Computed values

With r2SCAN+rVV10 with HSE06 band edges, we obtain for LuRh2 (110)/zinc-blende BN (110) (remark: this method failed a lab check: a barrier's change between two metals on one substrate) a Schottky barrier height for electrons of 2.83 eV and a Schottky barrier height for holes of 2.96 eV.

With r2SCAN, we obtain for Mn3SiW2 (P63/mmc, hexagonal) a magnetic moment per atom of 0.00 μB/atom.

With r2SCAN+rVV10, we obtain for a bilayer with WSeTe on top of ZrSe2 (remark: unreliable, as it has next to no gap) an interlayer adhesion energy of 16.2 meV/Å^2, an interlayer distance of 3.67 angstrom and an interface dipole barrier of -0.444 eV.

With r2SCAN+rVV10 with HSE06 band edges, we obtain for I4/mmm BaO2(110) on Pmn21 AgCd2GaS4(110) a VBO (BaO2 − AgCd2GaS4) of 0.00469 eV and a CBO (BaO2 − AgCd2GaS4) of 1.64 eV.

Calculations on the AlP (111)B/hexagonal ZnS (0001)A [4H polytype] heterojunction, fit 2 with r2SCAN+rVV10 with HSE06 band edges yield a VBO (AlP − ZnS) of 0.234 eV and a CBO (AlP − ZnS) of -0.942 eV.

With r2SCAN+rVV10, we obtain for Fm-3m BaS(100) on P42/mnm FeGa3(001) an ideal work of separation (W_sep) of 0.961 J/m2, a shortest interfacial contact distance of 2.45 angstrom and a potential step due to the interface dipole of -1.84 eV.

With r2SCAN+rVV10, we obtain for CaAgAs (10-10) on a BaS3 (100) substrate an ideal work of separation (W_sep) of 1.66 J/m2, a shortest interfacial contact distance of 2.33 angstrom and a potential step due to the interface dipole of -0.449 eV.

Calculations on Al0.5Ga0.5As0.5P0.5/Al0.0625Ga0.9375As0.8125P0.1875 on Al0.6875Ga0.3125P(001) with HSE06+SOC yield a CBO (Al0.0625Ga0.9375As0.8125P0.1875 − Al0.5Ga0.5As0.5P0.5) of 0.249 eV, a VBO (Al0.5Ga0.5As0.5P0.5 − Al0.0625Ga0.9375As0.8125P0.1875) of -0.478 eV, a theoretical bandgap of Al0.5Ga0.5As0.5P0.5 of 1.88 eV and a theoretical bandgap of Al0.0625Ga0.9375As0.8125P0.1875 of 1.65 eV.

With r2SCAN+rVV10, we obtain for ScPtSb (110) on a Si3Ge (112) [diamond structure (110)] substrate an ideal work of separation (W_sep) of 2.00 J/m2, a shortest interfacial contact distance of 2.36 angstrom and a potential step due to the interface dipole of -0.758 eV.

With r2SCAN+rVV10, we obtain for Fm-3m K2Se(110) on F-43m GaAs(110) an ideal work of separation (W_sep) of 0.645 J/m2, a shortest interfacial contact distance of 2.45 angstrom and a potential step due to the interface dipole of -2.22 eV.

With r2SCAN+rVV10, we obtain for Ag (100) on a rhombohedral CuAlO2 (01-12) substrate (remark: this method failed a lab check: work of separation) an ideal work of separation (W_sep) of 0.917 J/m2.

Calculations on ZnSiN2 (010) on a TeO3 (01-12) substrate with r2SCAN+rVV10 yield an ideal work of separation (W_sep) of 3.16 J/m2, a shortest interfacial contact distance of 1.66 angstrom and a potential step due to the interface dipole of -2.94 eV.

With r2SCAN+rVV10, we obtain for TmTl (110) on a TiSi (001) substrate, fit 2 an ideal work of separation (W_sep) of 2.11 J/m2, a shortest interfacial contact distance of 2.73 angstrom and a work function difference (TmTl minus TiSi) of -0.134 eV.

With r2SCAN+rVV10 with HSE06 band edges, we obtain for NiAl (110)/rhombohedral BaTiO3 (11-20) (remark: this method failed a lab check: a barrier's change between two metals on one substrate) a Schottky barrier height for electrons of 0.194 eV and a Schottky barrier height for holes of 3.47 eV.

With r2SCAN+rVV10 with HSE06 band edges, we obtain for R-3m KSmS2(0001) on F-43m InP(111)A, fit 3 (remark: 4f levels left out) a VBO (KSmS2 − InP) of -1.67 eV and a CBO (KSmS2 − InP) of 0.0394 eV.

Calculations on ZrSi2 (021) on a cubic TaN (100) substrate with r2SCAN+rVV10 yield an ideal work of separation (W_sep) of 2.03 J/m2, a shortest interfacial contact distance of 2.07 angstrom and a work function difference (ZrSi2 minus TaN) of 1.82 eV.

With r2SCAN+rVV10 with HSE06 band edges, we obtain for Y2C (10-14)/AlInAs2 (001) [zincblende (100)] (remark: this method failed a lab check: a barrier's change between two metals on one substrate) a Schottky barrier height for electrons of 0.701 eV and a Schottky barrier height for holes of 0.697 eV.

With r2SCAN+rVV10, we obtain for Ni (100) on a LiBr (100) substrate a shortest interfacial contact distance of 2.61 angstrom and a potential step due to the interface dipole of 1.71 eV.

Calculations on PtCoO2 (0001) on a Si2CN4 (100) substrate with r2SCAN+rVV10 (remark: this method failed a lab check: work of separation) yield an ideal work of separation (W_sep) of 3.06 J/m2.

Calculations on Ba3Nb2O8 (0001) on a MoSe2 (0001) substrate with r2SCAN+rVV10 yield an ideal work of separation (W_sep) of 0.326 J/m2, a shortest interfacial contact distance of 3.59 angstrom and a potential step due to the interface dipole of -0.491 eV.

With r2SCAN+rVV10, we obtain for SnTe (111) on a TlInSe2 (100) substrate an ideal work of separation (W_sep) of 0.283 J/m2, a shortest interfacial contact distance of 3.09 angstrom and a potential step due to the interface dipole of -0.399 eV.

With r2SCAN+rVV10 with HSE06 band edges, we obtain for Co2Si (101)/CuBS2 (110) (remark: this method failed a lab check: a barrier's change between two metals on one substrate) a Schottky barrier height for electrons of 1.38 eV and a Schottky barrier height for holes of 1.35 eV.

With r2SCAN+rVV10 with HSE06 band edges, we obtain for Pm-3m Ti3AlC(100) on P4/nmm BiOCl(001) (remark: this method failed a lab check: a barrier's change between two metals on one substrate) a Schottky barrier height for electrons of -0.495 eV and a Schottky barrier height for holes of 3.86 eV.

Calculations on FeAl3Si2 (001) on a Mg2NF (001) substrate with r2SCAN+rVV10 (remark: this method failed a lab check: work of separation) yield an ideal work of separation (W_sep) of 2.00 J/m2.

Calculations on the SrSnxTi1−xO3 (x = 0.25)–La0.5Bi0.5Al0.5Ga0.5O3 heterointerface, strained to SrTiO3 (001) with a dielectric-dependent hybrid+SOC yield a VBO (SrSn0.25Ti0.75O3 − La0.5Bi0.5Al0.5Ga0.5O3) of -0.467 eV, a theoretical bandgap of SrSn0.25Ti0.75O3 of 3.81 eV and a theoretical bandgap of La0.5Bi0.5Al0.5Ga0.5O3 of 4.21 eV.

With r2SCAN+rVV10, we obtain for MgMoN2 (10-12) on a Ge (110) substrate, fit 2 an ideal work of separation (W_sep) of 1.56 J/m2, a shortest interfacial contact distance of 1.84 angstrom and a potential step due to the interface dipole of -0.244 eV.

With r2SCAN+rVV10 with HSE06 band edges, we obtain for the AgGaS2 (101)/cubic ZnS (110) heterojunction a VBO (AgGaS2 − ZnS) of 0.0655 eV and a CBO (AgGaS2 − ZnS) of -1.07 eV.

Calculations on the Rh (111)/La2SiO5 (−101) interface with r2SCAN+rVV10 yield an interfacial distance of 2.00 angstrom.

Calculations on Ba2BiSbO6 (10-11) on an AlN (10-10) substrate with r2SCAN+rVV10 yield an ideal work of separation (W_sep) of 1.82 J/m2, a shortest interfacial contact distance of 1.82 angstrom and a potential step due to the interface dipole of -2.15 eV.

With r2SCAN+rVV10, we obtain for FePd (001) on a Cu (100) substrate an ideal work of separation (W_sep) of 3.14 J/m2, a shortest interfacial contact distance of 2.36 angstrom and a work function difference (FePd minus Cu) of -0.476 eV.

With r2SCAN, we obtain for Mo on BP(110) an interface energy of 1.83 J/m2.

With r2SCAN+rVV10 with HSE06 band edges, we obtain for the HfS2 (0001)/MgAs4 (100) heterojunction a VBO (HfS2 − MgAs4) of -1.14 eV and a CBO (HfS2 − MgAs4) of -0.692 eV.